When SnVS4 (P3m1) (in the unit cell of VSnSe4) is calculated with LDA, the electronic DOS in a window of about ±0.2 eV centered on the Fermi energy is 0.573 states/eV per atom, the spin polarisation of the electronic states near the Fermi level is 91.00 % and the maximum spin magnetic moment on a single atom is 1.122 μ_B.